Computed values

DFT-r2SCAN gives an O atom (bonded to 1 Ga and 3 Zn at 1.82 to 2.16 Å) in a-InGaZnO$_4$ (pristine, quenched model 5) (remark: such values missed their lab check; a learned potential made the glass) a ¹⁷O C_Q of -2.36 MHz and an EFG tensor asymmetry of 0.60.